D022 NbPd3 in I4/mmm was studied in r2SCAN meta-GGA, where its near-Fermi-level density of states (DOS, window half-width ≈ 0.2 eV) equals 0.452 states/eV per atom, its mean Fermi velocity ⟨vF⟩ equals 4.765 10⁵ m/s, its polarization-averaged intraband plasma energy equals 4.518 eV, its in-plane Drude plasma frequency equals 4.905 eV, its intraband plasma energy for polarisation parallel to the c axis equals 3.622 eV and its orientation-averaged ρλ product equals 13.44 10⁻¹⁶ Ω m².
Within r2SCAN meta-GGA, RuWMo₂ in Fm3̄m, no. 225 is found to have a near-Fermi-level density of states (DOS, window half-width ≈ 0.2 eV) of 1.131 states/eV per atom, a mean Fermi velocity ⟨vF⟩ of 4.033 10⁵ m/s, a Hill-averaged shear modulus GH of 103.8 GPa, a Young's modulus (Voigt–Reuss–Hill average) of 278.3 GPa, a second-order elastic constant C11 of 405.9 GPa and a second-order elastic constant C12 of 233.0 GPa.